Simulation summary

Formula & Theory & Remark & log10 of the backward rate constant in site⁻¹ s⁻¹ at 300 °C and unit coverages \\
\hline
reaction RhCp(CO)2* → Rh(CO)2* + (Cp)* on Rh(111) & harmonic transition-state theory on optB88-vdW//rev-vdW-DF2 & the same calculation in rev-vdW-DF2 missed its lab check on barriers; a ligand is bound by another atom than usual; it probably has a faster way to split; DFT didn't follow the whole path & 3.9 \\